According to r2SCAN+rVV10, polar orthorhombic (Pca21) HfO2 with Si on 6.25% of the cation sites (clamped to the polar phase's (001) plane at -1% biaxial strain, in its own lowest orientation, one quasi-random Hf30Si2O64 cell) has an effective coordination number of Si of 5.5, a mean bond length of Si of 1.810 Å, an effective coordination number of Hf of 6.5, a mean bond length of Hf of 2.112 Å, an effective coordination number of O of 3.1 and a mean bond length of O of 2.078 Å.